First-principles data

According to r2SCAN meta-GGA, La2AuCu4Sn3 in C222 has a density of states N(E) averaged over approximately EF ± 0.4 eV of 0.418 states/eV per atom.
According to vdW-DF3-opt2, RhSn4 in I41/acd (remark: doubtful) has a density of states N(E) averaged over approximately EF ± 0.4 eV of 0.394 states/eV per atom.
According to SevenNet-l3i5 (machine-learned potential), Mg4MnPd5 in P4/mmm (remark: not the ground state) has a ΔEf of -0.65 eV atom⁻¹.
At the DFT (PBEsol) level, Mg2HgHf3Ti3Ag3 in Cmm2 shows a compression modulus of 97 GPa.
According to HSE06 hybrid DFT, Sr2Pb2SiGe in Pmn21 (remark: doubtful: it includes the strain energy of another functional's geometry) has a ΔEf of -0.28 eV atom⁻¹.
According to SevenNet-l3i5 (machine-learned potential), a neutral Au-on-Pd antisite (site 1 of 3) in Pd5AuAg2 in Pbam (32-atom cell, from the pure elements) has a defect formation enthalpy ΔHf of -0.21 eV.
At the optPBE-vdW level, Ti replacing Hf (Ti_Hf) in HfTaV2Ge2 in P4mm (substitution level 1/4) shows an energy of substitution of 0.13 eV.
According to r2SCAN meta-GGA, Mg5Au3 in I4/mcm has a ΔEf of -0.54 eV atom⁻¹.
According to r2SCAN meta-GGA, ZrTi2MoGe8 in C222 has an average volume per atom of 16.2 Å³ per atom.
At the DFT (PBEsol) level, Mn replacing Ni (Mn_Ni) in MgNi2 in Fd-3m (substitution level 1/16) (remark: doubtful) shows a total magnetic moment per cell of 3.011 μB.
According to r²SCAN+rVV10, Li2TlI3 in P-4m2 (remark: doubtful) has a hole effective mass mh* harmonically averaged over directions of 0.897 m₀.
At the DFT-LDA level, the (110) WCo3Al2 surface in P4/mmm (7.7 Å slab) shows a work function of 5.01 eV.
According to HSE06 hybrid DFT, Ca4HfPtO8 in P2/m (remark: doubtful: it includes the strain energy of another functional's geometry) has a mixing energy relative to Ca2PtO4 and Ca2HfO4 in the Pbam structure of 1.208 meV/atom.
According to PET-OMAD-S (machine-learned potential), Ta3VCu2 in Amm2 has a θD from the mean sound velocity of 255.8 K.
At the DFT (PBEsol) level, RuCu3Ni5 in Imm2 shows a ΔEf of 0.11 eV atom⁻¹.
According to MS-PBEl, a neutral Sb vacancy (V_Sb) (next to 1 Ga and 3 In) in ordered In0.75Ga0.25Sb in Pmm2 (32-atom supercell, elemental reference states) (remark: doubtful: it includes the strain energy of another functional's geometry) has a defect formation enthalpy ΔHf of 2.30 eV.